DFT results

When a Ga atom (bonded to 4 O; 3.80 Å from the defect) at an O vacancy holding two H (charge +2; as one H on metal and a hydroxyl; the missing O was bonded to 2 In, 1 Ga and 1 Zn; nearest metals Ga at 1.7 Å, Zn at 2.2 Å, In at 2.3 Å, In at 2.3 Å and In at 3.7 Å) in amorphous InGaZnO4 (cooled at 270 K/ps) is calculated with r2SCAN meta-GGA (remark: not checked against measurements; a learned potential made the glass; without the cell's charged background, about 0.2 eV higher per unit of positive charge; with the core hole its sign may differ), the initial-state Ga 1s binding energy relative to the average for gallium in the defect-free film is 0.21 eV and the initial-state gallium 1s core-electron binding energy minus that of the same atom without the defect is 0.29 eV. When a Ga atom (neighbours O at 1.79, 1.84, 1.85 and 1.87 Å; nearest metal Zn at 2.63 Å) in a-In–Ga–Zn–O with cation ratio In:Ga:Zn = 1:1:2 (defect-free, quenched sample 6) is calculated with r2SCAN meta-GGA (remark: not checked against measurements; a learned potential made the glass), the initial-state Ga 1s binding energy relative to the average for gallium in the defect-free film is -0.49 eV. We ran r2SCAN meta-GGA on a Ga atom (bonded to 5 O; 3.27 Å from the defect) at an O vacancy (charge +2; the missing O was bonded to 2 Ga and 1 Zn; nearest metals Zn at 2.1 Å, Ga at 2.7 Å, Ga at 2.9 Å, Ga at 3.3 Å and Ga at 3.3 Å) in a-In–Ga–Zn–O with cation ratio In:Ga:Zn = 1:2:1 (remark: not checked against measurements; a learned potential made the glass; includes a lasting rearrangement of the glass; without the cell's charged background, about 0.2 eV higher per unit of positive charge; with the core hole its sign may differ) and found that its initial-state Ga 1s binding energy relative to the average for gallium in the defect-free film is -0.16 eV and its initial-state gallium 1s core-electron binding energy minus that of the same atom without the defect is -0.34 eV. We ran r2SCAN meta-GGA on a Ga atom (bonded to 4 O; 2.56 Å from the defect) at interstitial H (charge -1; as a hydroxyl; nearest metals Zn at 2.4 Å, Zn at 2.5 Å, Zn at 2.6 Å, Ga at 2.6 Å and Zn at 3.0 Å) in amorphous In-Ga-Zn oxide (In:Ga:Zn = 1:3:6) (remark: not checked against measurements; a learned potential made the glass; metals trap two of the electrons, and in HSE06 such forms are almost never as stable as charge +1; includes a lasting rearrangement of the glass; without the cell's charged background, about 0.2 eV higher per unit of positive charge; with the core hole its sign may differ) and found that its initial-state Ga 1s binding energy relative to the average for gallium in the defect-free film is 0.44 eV and its initial-state gallium 1s core-electron binding energy minus that of the same atom without the defect is 0.60 eV. We ran r2SCAN meta-GGA on a Ga atom (bonded to 4 O; 3.23 Å from the defect) at an O vacancy holding one H (charge +1; as H on metal; the missing O was bonded to 3 Ga; nearest metals Ga at 1.8 Å, Ga at 2.2 Å, Ga at 2.3 Å, Ga at 2.8 Å and Ga at 3.4 Å) in amorphous InGaO_x (In/Ga = 1/5) (remark: not checked against measurements; a learned potential made the glass; without the cell's charged background, about 0.2 eV higher per unit of positive charge; with the core hole its sign may differ) and found that its initial-state Ga 1s binding energy relative to the average for gallium in the defect-free film is 0.00 eV and its initial-state gallium 1s core-electron binding energy minus that of the same atom without the defect is 0.14 eV. When a Ga atom (bonded to 4 O; to 5 O without the defect; 2.17 Å from the defect) at an O vacancy holding two H (charge +2; as one H on metal and a hydroxyl; the missing O was bonded to 4 Ga; nearest metals Ga at 1.8 Å, Ga at 2.0 Å, Ga at 2.2 Å, Ga at 2.2 Å and Ga at 3.3 Å) in amorphous InGaO_x (In/Ga = 1/2) is calculated with r2SCAN meta-GGA (remark: not checked against measurements; a learned potential made the glass; without the cell's charged background, about 0.2 eV higher per unit of positive charge; with the core hole its sign may differ), the initial-state Ga 1s binding energy relative to the average for gallium in the defect-free film is 0.17 eV and the initial-state gallium 1s core-electron binding energy minus that of the same atom without the defect is 0.46 eV. When a Ga atom (bonded to 4 O; 3.17 Å from the defect) at an O vacancy (charge +2; the missing O was bonded to 1 In and 2 Ga; nearest metals Ga at 2.0 Å, Ga at 2.1 Å, In at 2.2 Å, Ga at 3.2 Å and In at 3.2 Å) in amorphous InGaO_x (In/Ga = 3/1) is calculated with r2SCAN meta-GGA (remark: not checked against measurements; a learned potential made the glass; without the cell's charged background, about 0.2 eV higher per unit of positive charge; with the core hole its sign may differ), the initial-state Ga 1s binding energy relative to the average for gallium in the defect-free film is -0.17 eV and the initial-state gallium 1s core-electron binding energy minus that of the same atom without the defect is 0.04 eV. We ran r2SCAN meta-GGA on a Ga atom (with a share of the trapped electrons; neighbours O at 1.86, 1.95 and 1.96 Å; H at 1.90 Å; nearest metal Ga at 2.48 Å; 1.52 Å from the defect) at an O vacancy holding one H (charge -1; as H on metal; the missing O was bonded to 3 Ga; nearest metals Ga at 1.5 Å, Ga at 1.7 Å, Ga at 2.1 Å, Ga at 3.2 Å and Ga at 3.4 Å) in amorphous GaZnO_x (Ga/Zn = 5/1) (remark: not checked against measurements; a learned potential made the glass; metals trap two of the electrons, and in HSE06 such forms are almost never as stable as charge +1; without the cell's charged background, about 0.2 eV higher per unit of positive charge; with the core hole its sign may differ) and found that its initial-state Ga 1s binding energy relative to the average for gallium in the defect-free film is -0.21 eV and its initial-state gallium 1s core-electron binding energy minus that of the same atom without the defect is -0.11 eV. We ran r2SCAN meta-GGA on a Ga atom (bonded to 4 O; 3.57 Å from the defect) at interstitial H (charge -1; as a hydroxyl; nearest metals Zn at 2.5 Å, Zn at 2.6 Å, Zn at 2.7 Å, Zn at 3.0 Å and Zn at 3.0 Å) in amorphous GaZnO_x (Ga/Zn = 1/5) (remark: not checked against measurements; a learned potential made the glass; it may ionize in a larger cell; metals trap two of the electrons, and in HSE06 such forms are almost never as stable as charge +1; without the cell's charged background, about 0.2 eV higher per unit of positive charge; with the core hole its sign may differ) and found that its initial-state Ga 1s binding energy relative to the average for gallium in the defect-free film is -0.17 eV and its initial-state gallium 1s core-electron binding energy minus that of the same atom without the defect is 0.07 eV. When a Ga atom (bonded to 4 O; 2.84 Å from the defect) at interstitial H (charge +1; as a hydroxyl; nearest metals Zn at 2.3 Å, Zn at 2.6 Å, In at 2.6 Å, In at 2.6 Å and Ga at 2.8 Å) in amorphous In-Ga-Zn oxide (In:Ga:Zn = 5:1:3) is calculated with r2SCAN meta-GGA (remark: not checked against measurements; a learned potential made the glass; without the cell's charged background, about 0.2 eV higher per unit of positive charge; with the core hole its sign may differ), the initial-state Ga 1s binding energy relative to the average for gallium in the defect-free film is -0.32 eV and the initial-state gallium 1s core-electron binding energy minus that of the same atom without the defect is 0.10 eV. When a Ga atom (bonded to 4 O; 3.23 Å from the defect) at an O vacancy holding one H (charge -1; as H on metal; the missing O was bonded to 2 In and 1 Ga; nearest metals In at 1.4 Å, In at 1.9 Å, Ga at 2.2 Å, In at 3.4 Å and In at 3.4 Å) in amorphous InGaO_x (In/Ga = 2/1) is calculated with r2SCAN meta-GGA (remark: not checked against measurements; a learned potential made the glass; metals trap two of the electrons, and in HSE06 such forms are almost never as stable as charge +1; without the cell's charged background, about 0.2 eV higher per unit of positive charge; with the core hole its sign may differ), the initial-state Ga 1s binding energy relative to the average for gallium in the defect-free film is -0.11 eV and the initial-state gallium 1s core-electron binding energy minus that of the same atom without the defect is -0.09 eV. When a Ga atom (neighbours O at 1.92, 1.97, 2.00, 2.00 and 2.05 Å; H at 1.78 Å; nearest metal In at 3.01 Å; 1.78 Å from the defect) at interstitial H (charge -1; as H on metal; nearest metals Ga at 1.8 Å, In at 2.0 Å, Ga at 2.8 Å, Ga at 3.0 Å and Ga at 3.2 Å) in a-In–Ga–Zn–O with cation ratio In:Ga:Zn = 2:3:1 is calculated with r2SCAN meta-GGA (remark: not checked against measurements; a learned potential made the glass; usually not the lowest form at this charge; without the cell's charged background, about 0.2 eV higher per unit of positive charge; with the core hole its sign may differ), the initial-state Ga 1s binding energy relative to the average for gallium in the defect-free film is -0.16 eV and the initial-state gallium 1s core-electron binding energy minus that of the same atom without the defect is -0.33 eV. We ran r2SCAN meta-GGA on a Ga atom (neighbours O at 1.88, 1.92, 1.96 and 1.97 Å; H at 1.86 Å; nearest metal In at 3.01 Å; 1.86 Å from the defect) at an O vacancy holding one H (charge +1; as H on metal; the missing O was bonded to 3 In and 1 Ga; nearest metals Ga at 2.0 Å, In at 2.3 Å, In at 2.4 Å, In at 2.5 Å and In at 2.9 Å) in a-In–Ga–Zn–O with cation ratio In:Ga:Zn = 3:1:1 (remark: not checked against measurements; a learned potential made the glass; without the cell's charged background, about 0.2 eV higher per unit of positive charge; with the core hole its sign may differ) and found that its initial-state Ga 1s binding energy relative to the average for gallium in the defect-free film is 0.47 eV and its initial-state gallium 1s core-electron binding energy minus that of the same atom without the defect is 0.38 eV. We ran r2SCAN meta-GGA on a Ga atom (neighbours O at 1.82, 1.83 and 1.90 Å; H at 1.59 Å; nearest metal Ga at 3.07 Å; 1.59 Å from the defect) at an O vacancy holding one H (charge -1; as H on metal; the missing O was bonded to 2 In and 1 Ga; nearest metals In at 1.9 Å, Ga at 2.1 Å, In at 2.3 Å, Zn at 2.7 Å and Zn at 3.2 Å) in amorphous In-Ga-Zn oxide (In:Ga:Zn = 2:1:1) (remark: not checked against measurements; a learned potential made the glass; it may ionize in a larger cell; metals trap two of the electrons, and in HSE06 such forms are almost never as stable as charge +1; without the cell's charged background, about 0.2 eV higher per unit of positive charge; with the core hole its sign may differ) and found that its initial-state Ga 1s binding energy relative to the average for gallium in the defect-free film is -0.06 eV and its initial-state gallium 1s core-electron binding energy minus that of the same atom without the defect is -0.04 eV. When a Ga atom (bonded to 4 O; 2.88 Å from the defect) at interstitial H (charge -1; as H on metal; nearest metals Ga at 1.6 Å, Ga at 2.4 Å, Ga at 2.6 Å, Ga at 2.9 Å and Ga at 2.9 Å) in amorphous Ga2O3 is calculated with r2SCAN meta-GGA (remark: not checked against measurements; a learned potential made the glass; the structure isn't a minimum in HSE06; usually not the lowest form at this charge; without the cell's charged background, about 0.2 eV higher per unit of positive charge; with the core hole its sign may differ), the initial-state Ga 1s binding energy relative to the average for gallium in the defect-free film is -0.06 eV and the initial-state gallium 1s core-electron binding energy minus that of the same atom without the defect is -0.01 eV. We ran r2SCAN meta-GGA on a Ga atom (bonded to 4 O; 2.67 Å from the defect) at interstitial H (charge -1; as H on metal; nearest metals In at 1.8 Å, Ga at 2.3 Å, Ga at 2.7 Å, Zn at 2.8 Å and Zn at 3.0 Å) in a-In–Ga–Zn–O with cation ratio In:Ga:Zn = 4:2:3 (remark: not checked against measurements; a learned potential made the glass; usually not the lowest form at this charge; without the cell's charged background, about 0.2 eV higher per unit of positive charge; with the core hole its sign may differ) and found that its initial-state Ga 1s binding energy relative to the average for gallium in the defect-free film is -0.09 eV and its initial-state gallium 1s core-electron binding energy minus that of the same atom without the defect is 0.06 eV.